{"formula": "CsMgAgS2", "sg": "Cmme", "xc": "MACE-MPA-0+D3(BJ) (machine-learned potential)", "shear modulus (Hill average) [GPa]": 10.32, "Young's modulus (Hill average) [GPa]": 26.33, "Poisson's ratio (Hill average)": 0.276, "longitudinal speed of sound in a polycrystal [km/s]": 2.869, "transverse speed of sound in a polycrystal [km/s]": 1.597, "elastic Debye temperature [K]": 176.4}
{"formula": "Cd2HgSeTe2", "sg": "I-4m2", "xc": "DFT (PBEsol)", "shear modulus (Hill average) [GPa]": 14.21, "Young's modulus (Hill average) [GPa]": 38.56, "Poisson's ratio (Hill average)": 0.356, "longitudinal speed of sound in a polycrystal [km/s]": 3.127, "transverse speed of sound in a polycrystal [km/s]": 1.477, "elastic Debye temperature [K]": 155.4}
{"formula": "Sn2Ge2Si9C", "sg": "Cm", "xc": "DFT (r2SCAN)", "shear modulus (Hill average) [GPa]": 58.47, "Young's modulus (Hill average) [GPa]": 142.6, "energy of mixing from Ge4Si9C and Sn4Si9C in the Cm structure [meV/atom]": 7.642, "Poisson's ratio (Hill average)": 0.220, "longitudinal speed of sound in a polycrystal [km/s]": 6.569, "transverse speed of sound in a polycrystal [km/s]": 3.937}
{"formula": "La6As3Bi2Sb", "sg": "C2/m", "xc": "SevenNet-l3i5 (machine-learned potential)", "shear modulus (Hill average) [GPa]": 26.51, "Young's modulus (Hill average) [GPa]": 68.31, "highest zone-centre vibration of the computed cell [cm⁻¹]": 142.6, "energy of mixing from La2AsBi and La2AsSb in the P4/mmm structure [meV/atom]": -0.972, "Poisson's ratio (Hill average)": 0.288, "longitudinal speed of sound in a polycrystal [km/s]": 3.651}